Simulation summary

[PW6B95-D3(BJ)//ωB97X-D3(BJ)] metathesis reaction ZrH2F2 + SiH4 → ZrH3F + SiH3F in the gas phase (remark: not checked against measurements; the saddle lies below the separated products): H(TS) − H(separated reactants) at 298 K on the singlet (S = 0) surface = 89.0 kJ/mol
[RPBE//rev-vdW-DF2] reaction ZrCpCl2* → ZrCl2* + (Cp)* on Al-terminated D023-ZrAl3(110) (remark: only an estimate, as no saddle converged): activation energy (Ea) relative to the adsorbed reactant state = 1.57 eV